DFT results

With SCAN+rVV10, we obtain for the PdRuP (110) surface (F$\bar{4}$3m) (3.9 Å thick film) (remark: doubtful: it includes the strain energy of another functional's geometry) a surface energy per unit area of 1.99 J/m2.

With r2SCAN, we obtain for an Au$_{\mathrm{Ni}}$ center in Ni$_{3}$Mg$_{2}$B (R$\bar{3}$m) (sublattice concentration 1/12) a length of lattice vector a of 4.881 Å, a lattice parameter c of 10.33 Å, an average distance from the dopant site to its 12 nearest neighbors of 2.615 Å and a lattice volume change on a per-atom basis of 3.330 %.

With WC, we obtain for a neutral Zn-on-Sn antisite in BeZnSn2As4 (I-42m) (32-atom cell) a calculated electronic gap between occupied and empty levels of 0.000 eV.

With r2SCAN+rVV10, we obtain for the RbFr$_{4}$Br$_{5}$ (100) surface (Immm) (10.2 Å thick film) an EA of 1.38 eV.

With SG4, we obtain for a Pb$_{\mathrm{In}}$ center in TiAl3-type InPd$_{3}$ (I4/mmm) (sublattice concentration 1/8) an average DOS within approximately ±0.4 eV of the Fermi level of 0.566 states/eV per atom.

Calculations on WZrGe (Pnma) with PBEsol yield a V/N of 17.1 Å³/atom.

Calculations on SrCaMgPBi (Cmc21) with PBEsol yield a directional harmonic mean hole mass ⟨1/m$_{h}$*⟩⁻¹ of 0.290 m₀.

Calculations on HfTaS2Se2 (Cm) with HSE06+D3(BJ) (remark: doubtful: it includes the strain energy of another functional's geometry) yield a formation energy from the elements of -1.35 eV/atom.

Calculations on the Zn$_{2}$CdMgSe$_{4}$ (010) surface (Cm) (10.3 Å thick film) with HSE06 yield a calculated E$_{gap}$ of 2.75 eV.

Calculations on the PtPdGe (10$\bar{1}$0) surface (P6$_{3}$mc) (7.1 Å thick film) with HSE06 yield a vacuum work function of 4.51 eV.

Calculations on the Bi$_{2}$MgO$_{4}$ (010) surface (C2/m) (8.4 Å thick film) with HSEsol yield a calculated direct band gap of 3.306 eV.

Calculations on Rh$_{2}$MgSi (Fm$\bar{3}$m) with r2SCAN+D3(BJ) yield an average DOS within approximately ±0.2 eV of the Fermi level of 0.287 states/eV per atom and an average Fermi velocity of 5.030 10⁵ m/s.

Calculations on the (10-10) surface of C14 HfFe2 (P63/mmc) (8.4 Å film) with PBEsol yield a magnetic moment per atom of 0.96 Bohr magnetons per atom.

Calculations on Ag2TeI4 (I4/m) with HSEsol (remark: doubtful) yield a directional harmonic mean hole mass ⟨1/m$_{h}$*⟩⁻¹ of 2.289 m₀.

With DD-RSH-CAM, we obtain for an O$_{\mathrm{H}}$ center (12-fold site) in Ba$_{2}$H$_{3}$Br (P$\bar{3}$m1) (16.7% O-doped) a calculated maximum gap around the Fermi energy of 3.127 eV, a calculated electronic gap between occupied and empty levels of 0.000 eV, a total spin magnetic moment of the cell of 1 μB and a largest local magnetic moment (spin contribution) of 0.721 μB.

With r2SCAN, we obtain for Hf2MoTi2S5Se5 (Cm) an average DOS within approximately ±0.4 eV of the Fermi level of 0.228 states/eV per atom, a near-E$_{F}$ spin polarization of 36.69 % and a largest local magnetic moment (spin contribution) of 1.317 μB.

Calculations on BiTi$_{3}$ (C2) with PBEsol yield an average DOS within approximately ±0.4 eV of the Fermi level of 1.087 states/eV per atom.

With PBEsol, we obtain for a (100) surface slab of InAu$_{2}$Ni (film thickness ca. 8 Å, Miller indices {110} referred to the underlying tetragonal lattice) a length of lattice vector a of 4.036 Å, a cell length b of 7.903 Å, an average distance from each atom to its closest neighbor of 2.722 Å and a thickness excluding van der Waals radii of 6.601 Å.

Calculations on neutral vanadium on the Hf site (next to 1 C and 5 N) in VHf$_{3}$CN$_{3}$ (Amm2) (cell size N$_{atoms}$ = 32) with r2SCAN+rVV10 yield an average DOS within approximately ±0.4 eV of the Fermi level of 0.276 states/eV per atom, a near-E$_{F}$ spin polarization of 21.74 %, a total spin magnetic moment of the cell of 9.403 μB and a largest local magnetic moment (spin contribution) of 1.958 μB.

With r2SCAN, we obtain for the Al$_{2}$O$_{3}$ (010) surface (P2$_{1}$/c) (18.0 Å thick film) an ionization potential (IP) of 7.59 eV.

Calculations on an Al$_{\mathrm{Ni}}$ center in NiF$_{2}$ (Cmmm) (sublattice concentration 1/8) with r2SCAN (remark: doubtful: the moment doesn't fit the electron count, so bands are partly filled on this k-mesh) yield a total spin magnetic moment of the cell of 1.766 μB and a largest local magnetic moment (spin contribution) of 1.730 μB.

Calculations on a neutral S$_{\mathrm{W}}$ center in MoWTa$_{2}$S$_{8}$ (P3m1) (cell size N$_{atoms}$ = 48) with rev-vdW-DF2 yield an average DOS within approximately ±0.4 eV of the Fermi level of 0.415 states/eV per atom.

With HSE06, we obtain for the GaNi$_{2}$La (10$\bar{1}$0) surface (P6$_{3}$/mmc) (10.8 Å thick film) a calculated E$_{gap}$ of 0.00 eV.

With N12, we obtain for Mo2GaC (R3m) an average DOS within approximately ±0.2 eV of the Fermi level of 0.537 states/eV per atom and an average Fermi velocity of 4.419 10⁵ m/s.

With vdW-DF-cx, we obtain for the Cu$_{2}$Ba$_{3}$O$_{6}$ (101) surface (I4/mmm) (11.5 Å thick film) (remark: doubtful: it includes the strain energy of another functional's geometry) a surface energy per unit area of 0.97 J/m2.

Calculations on VNa$_{3}$Br$_{6}$ (C2) with WC yield a largest local magnetic moment (spin contribution) of 1.966 μB.

Calculations on Al substituting for Ge (site 2 of 2) in Ge2Sb4S3Te5 (Cm) (1 in 6) with r2SCAN (remark: doubtful: it includes the strain energy of another functional's geometry) yield a substitution energy of -0.97 eV.

Calculations on the Ir$_{4}$Cr (001) surface (I4/m) (5.7 Å thick film) with PBEsol+DMFT yield a largest persistent d-electron local moment in the paramagnet of 3.745 μB and a maximum instantaneous local moment of a d shell of 3.953 μB.

With PBEsol, we obtain for the (100) surface of LaPdAuSn2 (P4/nmm) (4.6 Å film) a surface energy per unit area of 0.99 J/m2.

Calculations on an As$_{\mathrm{C}}$ center (next to 4 Nb) in Nb$_{2}$ZrSi$_{2}$C$_{5}$ (P3m1) (sublattice concentration 1/20) with PBEsol yield an average DOS within approximately ±0.4 eV of the Fermi level of 0.255 states/eV per atom.

Calculations on CuClI (C2/m) with PBEsol+DMFT yield a largest persistent d-electron local moment in the paramagnet of 0.009 μB, a maximum instantaneous local moment of a d shell of 0.290 μB and a m*/m$_{band}$ of 1.002.

Calculations on Al$_{2}$ScN$_{3}$ (Cm) with SCAN+rVV10 yield a calculated maximum gap around the Fermi energy of 3.921 eV and a calculated electronic gap between occupied and empty levels of 3.921 eV.